Computed values

Formula; Space group; Theory; Remark; ΔE_mix vs. P4mm Ag4SnSb and P4mm Au4SnSb [meV atom⁻¹]
orthorhombic silver gold tin antimonide (Ag7AuSn2Sb2); Fmm2; WC; doubtful: it includes the strain energy of another functional's geometry; -9.816
tetragonal silver gold tin antimonide (Ag2Au2SnSb); P4mm; r2SCAN; doubtful: the cell and its end members may not have kept one structure; -59.94